α-cristobalite SiO2(101) with 4.9 NH2 per nm², band of the Si-N stretch of NH2 bonded to Si (mixed with the motion of the slab's own bonds; 3 modes per cell) at the reacting site before the step N-H* + Hf(NEtMe)4 → N-Hf(NEtMe)3* + HNEtMe, 1.6 nm² cell by r2SCAN+rVV10 (remark: such values missed their lab check in r2SCAN+rVV10; one of several forms of this termination) => harmonic wavenumber (intensity-weighted mean) 891 cm-1, harmonic wavenumber with D in place of H 848 cm-1
clean Si(001)-2×1, band of the bend of SiH bonded to three Si (2 modes per cell) at the reacting site after the step SiH4(g) → SiH3* + H* (at the two atoms of one dimer (bare Si and bare Si)), 2.4 nm² cell by rev-vdW-DF2 (remark: the product may have lower forms) => harmonic wavenumber (intensity-weighted mean) 593 cm-1
hydroxylated α-Al$_2$O$_3$(0001) with a bridging OH density of 15.3 nm⁻², band of the Al-O stretch of OH bonded to two Al and Hf (mixed with the motion of the slab's own bonds; bend of OH bonded to two Al; the lower in wavenumber of 2 such; one mode per cell) at the reacting site after the step O-H* + O-HfCl3* → (O)2HfCl2* + HCl (earlier: HfCl4 binds at O-H and loses Cl as HCl), 1.4 nm² cell by rev-vdW-DF2 (remark: such values missed their lab check in r2SCAN+rVV10; the product may have lower forms; less sure, as it couples to atoms that were held) => harmonic wavenumber 595 cm-1
hydroxylated (001) face of monoclinic-phase HfO$_2$ with bridge-bonded OH at an areal density of 7.6 nm⁻², band of the O-H stretch of hydrogen-bonded OH bonded to two Hf (the lower in wavenumber of 2 such; one mode per cell) at the reacting site after the step O-H* + SiMe3(NMe2) → O-SiMe3* + HNMe2, 1.1 nm² cell by r2SCAN+rVV10 (remark: such values missed their lab check in r2SCAN+rVV10; the product may have lower forms) => harmonic wavenumber 3264 cm-1, harmonic wavenumber with D in place of H 2378 cm-1